DFT results

At the r2SCAN level, Ga substituting for Si (site 1 of 2) in CaLaAgSi3 (Fmmm) (1 in 12) shows a D(E) averaged from about 0.4 eV below to about 0.4 eV above E_F of 0.338 states/eV per atom.
At the HSE06 level, the (11-20) surface of YAgAl4Ge2 (R-3m) (10.5 Å film) (remark: doubtful: it includes the strain energy of another functional's geometry) shows a surface energy of 1.04 J/m^2.
At the r2SCAN level, the (11-20) surface of Sc2SeS (P63/mmc) (9.2 Å film) shows a vacuum work function of 2.94 eV.
At the r2SCAN level, a neutral tantalum-on-tungsten antisite defect (site 1 of 2) in TaW4N5 (Cm, monoclinic) (supercell size: 30 atoms, reference: pure elements) shows a formation energy of -2.40 eV.
At the HSE06 level, a neutral arsenic-on-antimony antisite defect in In7As5Sb2 (I-4m2, tetragonal) (28-atom supercell) shows a theoretical HOMO-LUMO gap of 0.101 eV.
According to HSE06, antimony replacing arsenic in YPdAs (P4/nmm, tetragonal) (1 of 8 replaced) has a substitution energy of 0.51 eV.
According to LDA, the (101) surface of Nb5Cu (P4/mmm) (12.4 Å film) (remark: doubtful: it includes the strain energy of another functional's geometry) has a surface energy of 2.86 J/m^2.
According to Stillinger-Weber (force field), Cd4HgS4Se (R3m, rhombohedral) has a minimum optical phonon frequency ω_min at the Γ point (imaginary modes negative) of 41.83 1/cm.
According to PBEsol, sodium replacing silicon (site 2 of 2) in Pd2Si (P31m, trigonal) (1 of 9 replaced) has a D(E) averaged from about 0.4 eV below to about 0.4 eV above E_F of 0.300 states/eV per atom.
According to SevenNet-l3i5 (machine-learned potential), a neutral gold monovacancy in HfAuZn4 (P6/mmm, hexagonal) (supercell size: 36 atoms, reference: pure elements) has a formation energy of 1.63 eV.
According to LDA, the (010) surface of Ca2ScSbO6 (P21/c) (5.6 Å film) (remark: doubtful: it includes the strain energy of another functional's geometry) has a surface energy of 1.57 J/m^2.
At the r²SCAN+rVV10 level, a neutral lutetium monovacancy in Lu2Ge2O7 (C2/m, monoclinic) (supercell size: 33 atoms, reference: pure elements) shows a formation energy of 16.06 eV.